Calculations on V3WSi2 [Fmm2] (on the lattice of Ta3WSi2) with GGA-PBEsol yield a calculated band gap of 0.00 eV.
Calculations on Cd2HgZn3Te6 [P3m1] with HSE (remark: doubtful: it includes the strain energy of another functional's geometry) yield an energy of formation of -0.53 eV per atom.
Calculations on tetragonal Ga1 Mg4 Zn1 [P4/mmm, no. 123] with HSE12+SOC (remark: doubtful) yield a density of states within about 0.2 eV of the Fermi level of 0.235 states/eV per atom.
Calculations on tetragonal Au1 In3 Ni4 [P4/mmm, no. 123] with HSE yield a calculated band gap of 0.00 eV.
With SevenNet-0 (machine-learned potential), we obtain for cubic Ba2 O6 Sn1 Zr1 [Fm3̄m, no. 225] (remark: doubtful: the cell and its end members may not have kept one structure) an energy of mixing from BaSnO3 and BaZrO3 in the Pm-3m structure of -30.13 meV/atom.
Calculations on tetragonal N3 Ti2 Y1 [I4/mmm, no. 139] (external pressure of 1.5 GPa) with r²SCAN yield a volume of 11.2 Å³ per atom.
With PET-MAD-S 1.6 (machine-learned potential), we obtain for orthorhombic Ca1 F4 Ge1 [Amm2, no. 38] (remark: without LO-TO splitting) a top optical phonon of 392 cm⁻¹.
Calculations on orthorhombic Ba1 Ge6 Pd2 Sr1 [Amm2, no. 38] with GGA-PBEsol yield a calculated band gap of 0.00 eV.
Calculations on monoclinic germanium dioxide [C2/m, no. 12] with GGA-PBEsol yield a static permittivity of 11.8. When GeO2 (phase not stated) is measured, the static permittivity is 7.44 (in the basal plane, 298 K, infrared).
Calculations on orthorhombic B1 C1 V2 [Amm2, no. 38] (in the unit cell of Ti₂BC) with HSE (remark: without LO-TO splitting) yield a top optical phonon of 640 cm⁻¹.
Calculations on monoclinic ordered Sr₀.₇₅Ca₀.₂₅Se₂ [P2, no. 3] with PET-MAD-S 1.6+D3(BJ) (machine-learned potential) yield a lowest optical phonon at the zone centre (negative if imaginary) of 52.26 cm⁻¹.
With r²SCAN, we obtain for Au4CuSi [P4/mmm] a lattice constant a of 4.298 Å, a lattice constant c of 5.728 Å, a density of 13.80 g/cm³ and a mean distance to the nearest neighbour of 2.577 Å.
With vdW-DF-cx, we obtain for ScPt2Ag [I4/mmm] an energy of formation of -0.82 eV per atom.
With DFT-LDA, we obtain for cubic In1 Li1 Mo1 Os1 [F4̄3m, no. 216] a density of states within about 0.2 eV of the Fermi level of 0.143 states/eV per atom.
With GGA-PBEsol, we obtain for SrZnSbH [P3m1] a volume of 20.4 Å³ per atom.
Calculations on monoclinic Al1 Sr2 Zn3 [Cm, no. 8] with PET-MAD-S 1.6 (machine-learned potential) yield a volume of 23.8 Å³ per atom.
Calculations on GaAl2As2Sb [Cm] with r²SCAN yield a mean electron mass of 0.19 electron masses.
Calculations on monoclinic Mg3 Se3 Te1 Zn1 [Pm, no. 6] with GGA-PBEsol yield a lowest optical phonon at the zone centre (negative if imaginary) of 44.97 cm⁻¹, a mean electronic relative permittivity of 5.606 and a long-wavelength refractive index (mean over directions) of 2.368.
Calculations on monoclinic K3 O4 Sr2 Tl1 [Cm, no. 8] with HSE06+D3(BJ) (remark: doubtful) yield a mean electron mass of 1.12 electron masses.
Calculations on rhombohedral Cd2 Mg1 O6 W1 [R3, no. 146] with GGA-PBEsol yield a bulk modulus of 135 GPa.
With LDA (VWN), we obtain for orthorhombic Al4 Cu3 W1 [Cmmm, no. 65] a density of states within about 0.2 eV of the Fermi level of 0.327 states/eV per atom.
With MACE-MPA-0 (machine-learned potential), we obtain for Sr4BiMoH4 [Cmmm] (remark: doubtful: the cell and its end members may not have kept one structure) an energy of mixing from Sr2BiH2 and Sr2MoH2 in the I4/mmm structure of -8.423 meV/atom.
With rVV10, we obtain for orthorhombic bismuth telluride [Pnma, no. 62] a highest zone-centre vibration of the computed cell of 132.6 cm⁻¹.
Calculations on cubic perovskite BaNbO₃ with MACE-MPA-0 (machine-learned potential) yield an energy of formation of -2.91 eV per atom.
With HSE, we obtain for orthorhombic Cu3 Ru5 [Amm2, no. 38] a calculated band gap of 0.00 eV.
Calculations on ZrRh2Cu [Fm-3m] (on the lattice of NbRh2Cu) with HISS+SOC yield a calculated band gap of 0.00 eV.
Calculations on trigonal ordered ZnS₀.₅Se₀.₅ [P3m1, no. 156] ((0001) in-plane biaxial strain of +0.5%) with PET-OMAD-S (machine-learned potential) yield a volume of 20.9 Å³ per atom.
Calculations on LaYSbSe [P2/m] with r²SCAN yield an energy of formation of -1.78 eV per atom.
Calculations on rhombohedral Ag2 Cl6 Ge1 Pb1 [R3, no. 146] with r2SCAN+rVV10 yield a mean electron mass of 0.91 electron masses.
With r²SCAN, we obtain for cubic F6 Ga1 In1 K1 Na1 [F4̄3m, no. 216] (remark: doubtful: two programs disagree under PBEsol) a hole mass (harmonic mean over directions) of 1.463 m_e.
Calculations on monoclinic ordered SnS₀.₄Te₀.₆ [Cm, no. 8] ((001) in-plane biaxial strain of +2%) with GGA-PBEsol yield a volume of 28.4 Å³ per atom.
Calculations on tetragonal Ga1 Hf3 Zn2 [P4/mmm, no. 123] with PET-OMat-S (machine-learned potential) yield a bulk modulus of 107 GPa.